reaction Ta((CH3)3CN)(N(CH3)2)2(NH2)* → Ta((CH3)3CN)(N(CH3)2)(NH2)* + N(CH3)2* on N-terminated ε-TaN(10-11)
functional: rev-vdW-DF2
d$_{TS}$(Ta-N), breaking bond: 3.76 Å
imaginary frequency of the transition state (magnitude, rigid slab): 65 cm-1
net Bader charge of the adsorbate at the transition state: -0.76 e
zero-point energy correction to the forward activation energy: -0.09 eV